{"formula": "MgPd2Al", "sg": "No. 123", "xc": "r2SCAN meta-GGA", "Pd 4d projected DOS at the Fermi level (states/eV per Pd atom)": 0.23, "Al 3p projected DOS at the Fermi level (states/eV per Al atom)": 0.47}
{"formula": "Ca3MnSc3Se8", "sg": "No. 166", "xc": "r2SCAN meta-GGA", "Ca 3d projected DOS at the Fermi level (states/eV per Ca atom)": 0.22, "Mn 3d projected DOS at the Fermi level (states/eV per Mn atom)": 0.044, "Sc 3d projected DOS at the Fermi level (states/eV per Sc atom)": 0.84, "Se 4p projected DOS at the Fermi level (states/eV per Se atom)": 0.025}
{"formula": "CsK2VBr8", "sg": "No. 10", "xc": "r²SCAN+rVV10", "V 3d projected DOS at the Fermi level (states/eV per V atom)": 1.15, "Br 4p projected DOS at the Fermi level (states/eV per Br atom)": 0.076}
{"formula": "Tl2ScPaTe4", "sg": "No. 10", "xc": "r²SCAN+rVV10", "Tl 6s projected DOS at the Fermi level (states/eV per Tl atom)": 0.004, "Tl 6p projected DOS at the Fermi level (states/eV per Tl atom)": 0.053, "Sc 3d projected DOS at the Fermi level (states/eV per Sc atom)": 0.78, "Pa 6d projected DOS at the Fermi level (states/eV per Pa atom)": 0.37, "Pa 5f projected DOS at the Fermi level (states/eV per Pa atom)": 1.13, "Te 5s projected DOS at the Fermi level (states/eV per Te atom)": 0.004}
{"formula": "BaCa2Zn2", "sg": "No. 11", "xc": "r2SCAN meta-GGA", "Ba 5d projected DOS at the Fermi level (states/eV per Ba atom)": 1.14, "Ca 3d projected DOS at the Fermi level (states/eV per Ca atom)": 0.70, "Zn 3d projected DOS at the Fermi level (states/eV per Zn atom)": 0.005}
{"formula": "half-Heusler MgCuBi", "sg": "F-43m", "xc": "r2SCAN meta-GGA", "Cu 3d projected DOS at the Fermi level (states/eV per Cu atom)": 0.054, "Bi 6s projected DOS at the Fermi level (states/eV per Bi atom)": 0.015, "Bi 6p projected DOS at the Fermi level (states/eV per Bi atom)": 0.19}
{"formula": "Mg5Pd2Zn5", "sg": "Immm", "xc": "r2SCAN meta-GGA", "Pd 4d projected DOS at the Fermi level (states/eV per Pd atom)": 0.090, "Zn 3d projected DOS at the Fermi level (states/eV per Zn atom)": 0.005}
{"formula": "Ni5PdCu6", "sg": "No. 71", "xc": "r2SCAN meta-GGA", "Ni 3d projected DOS at the Fermi level (states/eV per Ni atom)": 1.16, "Pd 4d projected DOS at the Fermi level (states/eV per Pd atom)": 0.30, "Cu 3d projected DOS at the Fermi level (states/eV per Cu atom)": 0.24}
{"formula": "LaCu6Au6", "sg": "No. 71", "xc": "r2SCAN meta-GGA", "La 5d projected DOS at the Fermi level (states/eV per La atom)": 0.58, "La 4f projected DOS at the Fermi level (states/eV per La atom)": 0.073, "Cu 3d projected DOS at the Fermi level (states/eV per Cu atom)": 0.11, "Au 5d projected DOS at the Fermi level (states/eV per Au atom)": 0.069}
{"formula": "SrIrSn2", "sg": "No. 11", "xc": "r2SCAN meta-GGA", "Sr 4d projected DOS at the Fermi level (states/eV per Sr atom)": 0.42, "Ir 5d projected DOS at the Fermi level (states/eV per Ir atom)": 0.50, "Sn 5s projected DOS at the Fermi level (states/eV per Sn atom)": 0.040, "Sn 5p projected DOS at the Fermi level (states/eV per Sn atom)": 0.41}
{"formula": "Ba7Ta2Nb4O21", "sg": "No. 166", "xc": "r2SCAN meta-GGA", "Ba 5d projected DOS at the Fermi level (states/eV per Ba atom)": 0.020, "Ta 5d projected DOS at the Fermi level (states/eV per Ta atom)": 0.28, "Nb 4d projected DOS at the Fermi level (states/eV per Nb atom)": 0.82, "O 2p projected DOS at the Fermi level (states/eV per O atom)": 0.028}
{"formula": "SrRhGeSi2", "sg": "No. 107", "xc": "r2SCAN meta-GGA", "Sr 4d projected DOS at the Fermi level (states/eV per Sr atom)": 0.24, "Rh 4d projected DOS at the Fermi level (states/eV per Rh atom)": 0.37, "Ge 4s projected DOS at the Fermi level (states/eV per Ge atom)": 0.033, "Ge 4p projected DOS at the Fermi level (states/eV per Ge atom)": 0.31, "Si 3p projected DOS at the Fermi level (states/eV per Si atom)": 0.26}